First-principles data

crystal & space group & case & method & remark & ionization energy [eV] \\
\hline
Li$_{2}$O (lithium oxide) & P4$_{2}$/mnm & (001) facet, 12.2 Å film & HISS & - & 6.4 \\
Ga5N2P2Sb & R3m & (11-20) surface, 7.3 Å film & hybrid DFT (HSE06) & doubtful: this k-mesh is coarse for a metal & 4.8 \\
ZrS$_{2}$I$_{2}$ & - & bromine at the iodine position ($\mathrm{Br_{I}}$) in a sheet, 1 in 12 & HLE17 & - & 7.7 \\
TiSiO$_{4}$(100) surface & P$\bar{4}$2$_{1}$m & 6.6 Å film & hybrid DFT (HSE06) & - & 8.9 \\